Bi₂MnO₄ (P2₁/c, #14) | DFT-r2SCAN | net moment 0.00 μB per atom
Li₅MgSbTe₂ (Imm2, #44) | r2SCAN+rVV10 | net moment 0.00 μB per atom
AlLaO₅Sr₂ (Fmmm, #69) | DFT-r2SCAN | net moment 0.00 μB per atom
Sc2Si (P-62m) | DFT-r2SCAN | net moment 0.64 μB per atom
antiperovskite Mn₃NSn | DFT-r2SCAN (remark: the magnetic order is undecided) | net moment 0.00 μB per atom [experiment: saturation moment per atom 0.396 μB (perovskite, ferromagnetic, per Mn atom)]
Bi₂Cs₂InNa (Ibam, #72) | DFT-r2SCAN | net moment 0.00 μB per atom
N₄WZr₂ (P1̄, #2) | DFT-HSE06 | net moment 0.00 μB per atom
Be3N2 (Pn-3m) | DFT-r2SCAN | net moment 0.00 μB per atom
CrMoRh₆ (P6̄m2, #187) | DFT-r2SCAN | net moment 0.00 μB per atom
Al₄Ge₃ (Imm2, #44) | DFT-r2SCAN | net moment 0.00 μB per atom
Ag₂CoGe₂Te₅ (R3̄m, #166) | r2SCAN+rVV10 | net moment 0.00 μB per atom
Nb₁₁O₅₂Tc₇ (P3, #143) | DFT-r2SCAN | net moment 0.00 μB per atom
C₂Pd₃ (P3̄1m, #162) | DFT-r2SCAN (remark: the magnetic order is undecided) | net moment 0.26 μB per atom
molybdenum disilicide (MoSi₂) (Fddd, #70) | DFT-r2SCAN | net moment 0.00 μB per atom
MgSb₂SiTe₆ (Pnma, #62) | r2SCAN+rVV10 | net moment 0.00 μB per atom
IrN₃Ti₄ (P6₃/mmc, #194) | DFT-r2SCAN | net moment 0.00 μB per atom
NiAs-type palladium monotelluride | DFT-r2SCAN | net moment 0.00 μB per atom
Al₃S₆Y (Pbca, #61) | r2SCAN+rVV10 | net moment 0.00 μB per atom
Ti3Ag2Ge3 (Pmmn) | DFT-r2SCAN | net moment 0.00 μB per atom
La2Zn3P4 (Pmc21) | r2SCAN+rVV10 | net moment 0.00 μB per atom
As₄ScSr₃Y (Cm, #8) | DFT-r2SCAN | net moment 0.00 μB per atom
Li₃Te₂ (P6/mmm, #191) | DFT-r2SCAN | net moment 0.00 μB per atom
GaInO₆V₂ (C2/m, #12) | r2SCAN+U (remark: the magnetic order is undecided) | net moment 0.10 μB per atom
Ga₃Ge₂ (C2/c, #15) | DFT-r2SCAN | net moment 0.00 μB per atom